Calculated properties

Crystal  Space group  Case  Method  Result
Mn2Ga5  P4/mbm  (100) surface, 8.7 Å film  HSE06 hybrid DFT  net magnetic moment μ 1.03 μB/atom
TaTi5O12  C2/m  neutral O vacancy (site 2 of 5), 36-atom cell  r2SCAN meta-GGA  near-Fermi-level density of states (DOS, window half-width ≈ 0.4 eV) 0.516 states/eV per atom